Computed values

compound  case  functional  remark  energy relative to the I4/m structure [meV/atom]
cubic perovskite PTO  Pmmm prior to relaxation  SCAN  doubtful: it includes the strain energy of another functional's geometry  15.91